Crystal, Symmetry, Theory, Remark, Formation energy from the elements [eV/atom]
hexagonal PbV6Ge, No. 187, optB86b-vdW, doubtful: it includes the strain energy of another functional's geometry, 0.05
Ba2GaSbO6, P4/mmm, r2SCAN, -, -2.39
trigonal HgMg2STe2, No. 156, r2SCAN, -, -0.84
trigonal TaTiZrN3, No. 156, PBEsol, -, -1.64